Simulation summary

| Formula | Space group | Functional | Volume per atom [Å^3/atom] |
|---|---|---|---|
| trigonal Ga<sub>4</sub>Te<sub>3</sub>Se | P3m1 | DFT (LDA) | 27.4 |